Simulation summary

At the r2SCAN0 level, Ga2Se5 [C2/m] shows a computed energy gap of 2.66 eV. According to evGW@r2SCAN, AsLa2NbO8 [I-4m2] has a computed energy gap of 7.74 eV.